Simulation summary

Si3H8 on C6H6-precovered (1.8 nm⁻²) Si-terminated tetragonal MoSi2(112), 1.65 nm² cell by r2SCAN+rVV10//rev-vdW-DF2 (remark: the same calculation in rev-vdW-DF2 missed its lab check on clean surfaces) → adsorption energy E_ads (negative = bound) -0.63 eV
amorphous ternary oxide containing indium and zinc in a mole ratio of 1 to 3, Zn atom (bonded to 5 O; 3.37 Å from the defect) at interstitial H (charge -1; as H on metal; nearest metals Zn at 1.6 Å, Zn at 1.7 Å, Zn at 2.0 Å, Zn at 2.6 Å and Zn at 3.4 Å) by r2SCAN meta-GGA (remark: such values missed their lab check; a learned potential made the glass; usually not the lowest form at this charge) → ⁶⁷Zn quadrupole coupling constant (C_Q) 15.8 MHz, quadrupolar asymmetry parameter ηQ 0.06
bare HfO2(-111) in the monoclinic phase, reaction SiMe3(NHSiMe3) → SiMe3* + NHSiMe3* (dissociative adsorption), 1.31 nm² cell by r2SCAN+rVV10 (remark: this method missed its lab check on barriers) → activation energy from the adsorbed state 0.45 eV, ΔE‡ relative to separated reactants -1.10 eV, ΔE‡_rev 1.19 eV, largest energy rise from any state to any later state along the reaction coordinate 0.45 eV
amorphous Si2N2O surface bearing 1.7 NH2 groups, 3.4 OH groups and 3.4 NH groups per square nanometer, etch step (*N)(*O)2Si(NH2) + HF(g) + H2O(g) → (*N)(*O)SiF(NH2) + *OH + H2O(g) (HF breaking the Si-O back bond, with H2O as the proton's relay), at the Si that starts bonded to O at 1.63, O at 1.64, N at 1.71 and N at 1.72 Å, whose 1.63 Å bond breaks, 1.18 nm² cell by r2SCAN+rVV10 (remark: not checked against measurements; one patch of a glass that a learned potential made; one site of one small amorphous model; the surface is metastable, as it has a lower form) → ΔE_ads of the co-adsorbed reactant pair (negative if favorable) -1.72 eV, reaction energy from separated reactants to separated products at the most favorable site found -0.65 eV
Hf at the Σ11 (332)[1-10] symmetric tilt grain boundary in bcc Mo, one solute atom per 0.93 nm² by DFT (PBEsol) (remark: only its sign in r2SCAN was checked against measurements) → Rice-Wang change in work of separation per solute atom, solute at its most stable site on either fracture surface (negative if embrittling) -0.21 eV
monoclinic gallia, Ag atom occupying a Ga lattice site, charge 0, spin 1, on the Ga site with 6 O at a mean 2.00 Å, about Cs symmetry, nucleus: Ga with 6 O at 1.93 to 2.09 Å, 3.13 Å from the atom with the most spin, mean of 2 alike by DD-PBE0 on HSE06 geometries → ⁶⁹Ga quadrupole coupling constant 12.5 MHz, spin density integrated over the atom's Voronoi cell -0.003 electrons
amorphous InGaZnO4 with a surface OH density of 6.9 nm⁻², reaction O-H* + AlMe2(OiPr) → O-AlMe(OiPr)* + CH4 (first ligand exchange), 1.16 nm² cell by transition-state theory on HSE06-D3(BJ)//r2SCAN+rVV10 (remark: r2SCAN+rVV10 missed its lab check on barriers; one patch of a glass that a learned potential made) → log10(kf/s⁻¹) at 100 °C starting from the adsorbed pre-reaction complex 1.8, log10(kf/s⁻¹) at 200 °C starting from the adsorbed pre-reaction complex 4.2, log10(kf/s⁻¹) at 300 °C starting from the adsorbed pre-reaction complex 5.8, log10(kf/s⁻¹) at 400 °C starting from the adsorbed pre-reaction complex 6.9
oxygen interstitial near the heterointerface of an amorphous ZrO2 film on amorphous Al2O3, 2.6 Å into the amorphous Al2O3 from interface 2, bonded to 2 Al + 1 O at charge +2, bonded to 3 Al at charge -2 by r2SCAN meta-GGA (remark: one site in one model; shallow levels aren't counted; the defect moves or rebonds away from this site; its depth differs with its charge) → energetically favored charge state with the Fermi level at the top of the valence band of amorphous ZrO2 1 e, q(EF = E_CBM), a-ZrO2 -2 e
antipolar orthorhombic (Pbca) ZrO2 doped with 12.5 cat.% Gd, charge-compensated by oxygen vacancies on 3.12% of the O sites, clamped to the polar phase's (001) plane at +2% biaxial strain, in its own lowest orientation, one quasi-random Zr28Gd4O62 cell by r2SCAN+rVV10 → mean net Bader charge of Gd 2.21 e, mean net Bader charge of Zr 2.68 e, mean net Bader charge of O -1.35 e
bare ZrN(100) surface, 0.84 nm² cell by r2SCAN+rVV10 → surface work function 2.29 eV
α-cristobalite SiO2(101) with 4.9 single silanols per nm², reaction O-H* + SiCl4 + NH3 → O-SiCl3* + NH3·HCl (first ligand exchange), 1.63 nm² cell by rev-vdW-DF2//r2SCAN+rVV10 (remark: r2SCAN+rVV10 missed its lab check on barriers) → activation energy from the adsorbed state 0.39 eV, ΔE‡ relative to separated reactants -0.76 eV, reverse activation energy relative to the adsorbed products 1.25 eV
adsorbate-free Ir(111), reaction SiMe3(NMe2) → SiMe3* + NMe2* (dissociative adsorption), 1.02 nm² cell by RPBE//r2SCAN+rVV10 (remark: not checked against measurements; a structure isn't fully relaxed) → adsorption energy before reaction (negative if bound) 0.68 eV, E(product) − E(separated reactants) 0.89 eV
antipolar orthorhombic (Pbca) ZrO2 doped with 12.5 cat.% Tm, charge-compensated by oxygen vacancies on 3.12% of the O sites, stress-free, one quasi-random Zr28Tm4O62 cell by r2SCAN+rVV10 → V/N_cation 34.28 Å^3
clean (110)-oriented GaAs surface, reaction GaCl3(g) → GaCl2* + Cl* (dissociative adsorption; GaCl2 goes to the Ga atom and Cl to the As atom) at two top atoms that face each other across a trough (bare Ga and bare As), 1.35 nm² cell by r2SCAN+rVV10 → formed Ga-Ga bond length in the final state (FS) 2.54 Å, formed Cl-As bond length in the final state (FS) 2.19 Å
AlN(0001) with 75% F coverage relative to the top-layer Al sites, N atom (bonded to 2 H and C, and to Al of the surface; donating 2 H bonds to F) of intact adsorbed aniline, coverage 1.00 per nm² by r2SCAN ΔSCF on r2SCAN+rVV10 geometries (remark: its lab check passed, but had no case like this; the slab has an unscreened polarization field; a bond of the surface opens) → screening component of the substrate-referenced nitrogen 1s binding-energy shift 1.09 eV
Nb diffusion along the coincidence interface of Ir(111) with Ti-terminated TiN(111), matched at 16:13 surface cells, rotated by 13.9°, TiN strained by 0.8% and 0.8% by RPBE (remark: the same calculation in r2SCAN missed its lab check; an idealized interface) → energy penalty for substitutional occupancy by Nb relative to its most stable state there 0.00 eV
ZrF4 in amorphous form, reaction Zr* + 4 F* + 2 CH3OH(g) → Zr vacancy + ZrF2(OCH3)2(g) + 2 HF(g) at a top Zr atom (originally bonded to 6 F), 1.39 nm² cell by r2SCAN+rVV10 (remark: this method missed its lab check on which materials etch; one site of one small amorphous model) → overall reaction energy per removed atom 3.81 eV
bilayer of GaSe-type Ga2SSe (S-Ga-Ga-Se from the bottom) on GaSe in AbbA AccA stacking, sites lettered from the bottom, anions in capitals, strained to a common lattice by DFT-LDA (remark: not checked against measurements) → relative energy with respect to AbbA BaaB stacking 55.34 meV per unit cell, vdW gap d_vdW (atomic plane to atomic plane) 3.772 Å, potential step (top vacuum minus bottom vacuum) 238.5 mV
β-Si3N4(0001) with 6.0 NH2 and 6.0 NH per nm², reaction N-SiHCl2* + NH2 → N-SiCl2* + NH3 (hydrogen abstraction by a radical; following N-H* + SiHCl3 → N-SiHCl2* + HCl; the grafted Si is bonded to one NH of the surface), 1.50 nm² cell by HSE06-D3(BJ)//r2SCAN+rVV10 with a CCSD(T) cluster correction (remark: not checked against measurements) → reaction energy with reactants and products at infinite separation -0.74 eV, energy of the adsorbed products relative to the separated reactants, prior to desorption -0.98 eV, energy change on desorption of the product molecule (adsorbed → gas) 0.23 eV
adsorbate-free Ta(110), surface Ta atom (bonded to H and 10 Ta; level with the adsorbate-free surface's top heavy atom; one of 2 alike) beside the adsorbed product of the step BH3 → BH2* + H*, coverage 0.81 per nm² by PBEsol ΔSCF on r2SCAN+rVV10 geometries (remark: its lab check passed, but had no case like this; the product may have lower forms) → Ta 4f7/2 core-level binding energy relative to EF (calibrated against one experimental peak) 21.88 eV, Ta 4f7/2 chemical shift referenced to the substrate's own Ta 4f7/2 line 0.31 eV
vapor-phase conversion of HfI4 to Hf(CH3C(O)O)I3 by protonolysis with CH3C(O)OH (byproduct HI) by PW6B95-D3(BJ)//ωB97X-D3(BJ) (remark: the same calculation in ωB97M-V missed its lab check on activation energies) → ΔH‡(298 K) relative to separated reactants on the singlet surface -1.4 kJ/mol
one adsorbed Fe atom on the bare (110) surface of RuAl by transition-state theory on r2SCAN+rVV10 with rev-vdW-DF2's prefactor (remark: this method missed its lab check on barriers; the program warned about an electronic state; the slab's magnetism may be an artefact) → hop frequency per pathway in the easiest direction at 25 °C 0.11 s⁻¹, hop frequency per pathway in the easiest direction at 100 °C 55 s⁻¹, hop frequency per pathway in the easiest direction at 250 °C 68000 s⁻¹, hop frequency per pathway in the easiest direction at 400 °C 3.5e+06 s⁻¹
amorphous Ga-Zn oxide (Ga:Zn = 1:1), O atom (bonded to 2 Ga and 1 Zn; 3.94 Å from the defect) at an O vacancy holding two H (charge +2; as one H on metal and a hydroxyl; the missing O was bonded to 2 Ga and 1 Zn; nearest metals Ga at 1.7 Å, Ga at 1.9 Å, Zn at 2.3 Å, Zn at 2.7 Å and Ga at 3.4 Å) by r2SCAN meta-GGA (remark: not checked against measurements; a learned potential made the glass; without the cell's charged background, about 0.2 eV higher per unit of positive charge; with the core hole its sign may differ) → O 1s XPS binding energy shift (initial-state approximation) referenced to the mean of all O sites in the defect-free film 0.20 eV, initial-state oxygen 1s core-electron binding energy minus that of the same atom without the defect -0.03 eV
Ge(111)–H (one H per surface Ge) after uptake of 7.2 O per nm², reaction O(g) → O(surface), 1.25 nm² cell by HSE06//r2SCAN+rVV10 (remark: r2SCAN+rVV10 missed its lab check on metals) → integral reaction energy at this coverage, averaged from zero coverage -5.21 eV
wurtzite gallium(III) nitride, complex of a Li atom occupying a Ga lattice site and an O atom occupying a N lattice site, net spin 1 μB at charge 0 and 0 μB at charge -1 by HSE06 hybrid DFT (remark: such energies were too low in their lab check) → vertical emission energy for radiative electron capture at charge state 0 1.66 eV, vertical photoionisation energy for hole release from charge state 0 1.55 eV
bare Au(111), etch step CH3F(g) → CH3 (on 1 Au) + F (on 2 Au) (CH3F breaking its C-F bond), 1.16 nm² cell by transition-state theory on r2SCAN+rVV10 (remark: not checked against measurements; a structure isn't fully relaxed) → log10 of the pseudo-first-order rate constant in s⁻¹ per free site, from the gas at 1 Torr and 25 °C -27.0, log10 of the pseudo-first-order rate constant in s⁻¹ per free site, from the gas at 1 Torr and 250 °C -13.8, log10 of the pseudo-first-order rate constant in s⁻¹ per free site, from the gas at 1 Torr and 600 °C -6.5, log10 of the rate coefficient in s⁻¹ for crossing the activation barrier from the adsorbed state, 25 °C -21.7, log10 of the rate coefficient in s⁻¹ for crossing the activation barrier from the adsorbed state, 250 °C -7.1, log10 of the rate coefficient in s⁻¹ for crossing the activation barrier from the adsorbed state, 600 °C 0.7
a bilayer of ZrSSe (Se-Zr-S from the bottom) on HfSe2 in AbC BaC stacking, sites lettered from the bottom, anions in capitals, strained to a common lattice by DFT-LDA (remark: not checked against measurements) → E_VBM − E_vac (top side) -5.631 eV, CBM energy referenced to the top-surface vacuum level -5.405 eV
wurtzite indium(III) nitride, Pd atom occupying an In lattice site, with chemical potentials relative to the elements of -1.53 eV for Pd and 0 eV for In by r2SCAN with HSE06 band edges (remark: an unsure finite-size correction; not checked against measurements) → ΔEf(q = +1) with the Fermi energy at the VBM 4.66 eV, ΔEf(q = 0) with the Fermi energy at the VBM 5.32 eV, ΔEf(q = -1) with the Fermi energy at the VBM 6.97 eV
monolayer hexagonal BN (h-BN), freestanding, one impact of a neutral 15 eV Ar atom, incident along the normal, aimed at a point 0.1 Å from the highest B atom, on a line that passes 0.10 Å from B at the top and 1.38 Å from N at the top, slab at 0 K, depths below the host's highest atom, negative above it by r2SCAN molecular dynamics (remark: one trajectory, not a mean) → kinetic energy (KE) of the substrate atoms at a simulation time of 91.5 fs 8.34 eV, kinetic energy (KE) of the substrate atoms at a simulation time of 121.1 fs 7.77 eV, kinetic energy (KE) of the substrate atoms at a simulation time of 163 fs 6.40 eV
bare TiN(100) surface, S atom (bonded to C, and to Ti of the surface) of intact adsorbed COS, coverage 0.86 per nm² by PBEsol ΔSCF on r2SCAN+rVV10 geometries (remark: not checked against measurements) → S 2p3/2 BE shift (after adding the work function of the surface without adsorbates, reference: S attached to C in COS vapor) -5.90 eV
hydroxyl-bearing (111) face of In2O3 (bixbyite structure) with 3.4 OH per nm² in bridging sites, band of the symmetric Hf-Cl stretch of Cl bonded to Hf (mixed with the antisymmetric In-O stretch of OH bonded to three In; one mode per cell) at the reacting site after the step O-H* + HfCl4 → O-HfCl3* + HCl, 1.8 nm² cell by rev-vdW-DF2 (remark: such values missed their lab check in r2SCAN+rVV10; noisy force constants; the product may have lower forms; less sure, as it couples to atoms that were held) → harmonic vibrational wavenumber ν̃ 323 cm-1
adsorbate-free m-WO3(001), etch step CH2F2(g) → CH2F (on 1 O) + F (on 1 W) (CH2F2 breaking its C-F bond), 1.08 nm² cell by RPBE//r2SCAN+rVV10 (remark: not checked against measurements) → adsorption energy before reaction (negative if bound) 0.14 eV, energy of the product relative to the separated reactants 0.44 eV